First-principles data

| formula | symmetry | functional | remark | result | experiment |
|---|---|---|---|---|---|
| rhombohedral CoWN2 | R3m, rhombohedral | DFT-r2SCAN | - | volume 9.7 Å³ per atom | - |
| tetragonal Pa2IrSb4 | P-4m2, tetragonal | DFT-PBE | - | net moment 0.00 μB per atom | - |
| NaSr2LaTe4 | Pm | DFT-r2SCAN | - | net moment 0.00 μB per atom | - |
| Ba4Al3B3O13 | P-43n | DFT-r2SCAN | - | volume 15.0 Å³ per atom | - |
| LiNbO3-type MnTiO3 | - | a study of an altermagnet's splitting in HSE06 (with PBEsol's k-mesh correction) | from a coarse k-mesh | mean altermagnetic splitting in HSE06 0.022 eV | - |
| tetragonal MgCdBe2Te4 | I-4, tetragonal | a fit to the RPA's screening (on r²SCAN's bands) | - | inverse range of the screening 1.16 Å⁻¹ | - |
| orthorhombic La2IrAu | Pbcm, orthorhombic | DFT-r2SCAN | - | energy of formation -0.89 eV per atom | - |
| NiAs-type TiSe | - | DFT-PBE | - | energy of formation -1.09 eV per atom | TiSe (phase not stated): formation enthalpy -222 kJ/mol (298.15 K, provisional value, uncertainty 42 kJ/mol, phase homogeneity range uncertain, calorimetry) |
| rhombohedral Gd2CS | R-3m, rhombohedral | DFT-PBE | - | largest atomic moment 6.88 μB; magnetisation 0.00 T; size of the spin polarisation at Fermi level 0.0 %; lead of parallel spins over the best other order -3 meV per magnetic atom | - |
| monoclinic HfZrBr4 | P2_1/m, monoclinic | r²SCAN+rVV10 | - | density 6.38 g/cm³; energy above competing phases 32 meV/atom; cohesive energy 4.51 eV/atom | - |
| Lu8Te | P-62m | DFT-r2SCAN | - | bulk modulus 52 GPa | - |
| hexagonal SrPd2Pt6Te | P6/mmm, hexagonal | DFT-r2SCAN | - | volume 18.1 Å³ per atom | - |